HSE06 run on cubic ordered In0.25Al0.75As in P-43m, substitutional Cl on the As site, atomically ordered alloy, each species in equilibrium with its pure elemental phase (remark: not checked against measurements) finished: defect formation energy at mid-gap = 1.08 eV, lowest-formation-energy charge state at midgap = 2 e, formation energy in the +2 charge state with the Fermi level at the valence band maximum = -1.07 eV, formation energy in the 0 charge state with the Fermi level at the valence band maximum = 1.41 eV
r2SCAN+rVV10 with HSE06 band edges run on monoclinic BiSbTe3 in P2/m, substitutional Be on the Sb site, atomically ordered alloy, each species in equilibrium with its pure elemental phase (remark: an unsure finite-size correction; not checked against measurements) finished: defect formation energy at mid-gap = 0.14 eV, lowest-formation-energy charge state at midgap = -1 e
r2SCAN with HSE06 band edges run on ordered Hf0.5Zr0.5O2 in Cmmm, substitutional Ca on the Zr site, Δμ_i = 0 for all elements, relative to the elemental phases (remark: not checked against measurements) finished: defect formation energy at mid-gap = 3.27 eV, lowest-formation-energy charge state at midgap = -2 e
rev-vdW-DF2 with HSE06 band edges run on cubic cerium dioxide, substitutional Sr on the Ce site, Δμ_i = 0 for all elements, relative to the elemental phases (remark: not checked against measurements) finished: defect formation energy at mid-gap = 4.57 eV, lowest-formation-energy charge state at midgap = -2 e
rev-vdW-DF2 with HSE06 band edges run on C in Fd-3m, interstitial Zn, with the pure elements as reservoirs (remark: a lower state may be missing; not checked against measurements) finished: defect formation energy at mid-gap = 18.19 eV, lowest-formation-energy charge state at midgap = 0.00 e
HSE06 run on tetragonal zirconium orthosilicate (ZrSiO4) in I41/amd, substitutional Be on the Zr site, Δμ_i = 0 for all elements, relative to the elemental phases (remark: a hybrid suits this metal reservoir poorly; not checked against measurements) finished: defect formation energy at mid-gap = 7.11 eV, lowest-formation-energy charge state at midgap = -2 e, formation energy in the +3 charge state with the Fermi level at the valence band maximum = 8.04 eV, formation energy in the +2 charge state with the Fermi level at the valence band maximum = 8.25 eV, formation energy in the 0 charge state with the Fermi level at the valence band maximum = 10.54 eV, formation energy in the -2 charge state with the Fermi level at the valence band maximum = 13.57 eV
r2SCAN+rVV10 with HSE06 band edges run on tetragonal ordered Mg0.5Zn0.5Se in P-4m2, substitutional Ni on the Mg site, atomically ordered alloy, each species in equilibrium with its pure elemental phase (remark: not checked against measurements) finished: defect formation energy at mid-gap = 2.74 eV, lowest-formation-energy charge state at midgap = 0.00 e
rev-vdW-DF2 with HSE06 band edges run on rhombohedral Bi3SbTe6 in R-3m, interstitial H atom, atomically ordered alloy, each species in equilibrium with its pure elemental phase (remark: a lower state may be missing; not checked against measurements) finished: defect formation energy at mid-gap = 0.87 eV, lowest-formation-energy charge state at midgap = 1 e